DFT results

At the RPBE level, monoclinic Sc3SiTe2 (#12) shows a N adsorption energy (RPBE) of -0.79 eV.
According to RPBE, the (11-20) facet of hexagonal Mg3Pt intermetallic (#185) has a N adsorption energy (RPBE) of 0.24 eV.
At the RPBE level, the (100) surface of Sr4In2N (I41/amd) shows a N adsorption energy (RPBE) of -0.21 eV.
At the RPBE level, the (110) surface of Ni2ZnSb (Fm-3m) shows a N adsorption energy (RPBE) of 1.18 eV.
According to RPBE, the (10-11) surface of Sc12ZrAl3 (P-6m2) has a N adsorption energy (RPBE) of -3.32 eV.
At the RPBE level, cubic Zr6Cu7Zn16 intermetallic (#225) (remark: −3.16 eV on another face) shows a N adsorption energy (RPBE) of -0.77 eV.
At the RPBE level, orthorhombic scandium titanium germanide (ScTiGe4) (#38) (remark: −0.47 eV and −0.28 eV on other faces) shows a N adsorption energy (RPBE) of -0.04 eV.
According to RPBE, the (110) facet of cubic manganese iron silicide (Mn2FeSi) (#216) has a N adsorption energy (RPBE) of -1.22 eV.
At the RPBE level, the (110) facet of tetragonal MnFeSn4 intermetallic (#97) shows a N adsorption energy (RPBE) of 0.07 eV.
At the RPBE level, the (0001) facet of rhombohedral Ti4CH3 (#166) shows a N adsorption energy (RPBE) of -2.96 eV.
At the RPBE level, the (301) facet of tetragonal Ru5Ir4 intermetallic (#139) shows a N adsorption energy (RPBE) of -0.80 eV.
According to RPBE, the (010) facet of orthorhombic Sc5As4Se (#71) has a N adsorption energy (RPBE) of 0.79 eV.
According to RPBE, tetragonal Sc5GeS4 (#87) has a N adsorption energy (RPBE) of 0.27 eV.
According to RPBE, tetragonal ruthenium osmium zinc silicide (Ru3Os2ZnSi4) (#123) (remark: −0.64 eV on another face) has a N adsorption energy (RPBE) of -0.33 eV.
At the RPBE level, the (211) facet of tetragonal scandium germanide (Sc3Ge2) (#127) shows a N adsorption energy (RPBE) of -2.75 eV.
At the RPBE level, Hf3ZrN2 (Pm) (slab: large) (remark: −2.84 eV and −2.16 eV on other faces) shows a N adsorption energy (RPBE) of -3.28 eV.
According to RPBE, the (10-11) surface of Co4AlGe3 (R3) has a N adsorption energy (RPBE) of 0.71 eV.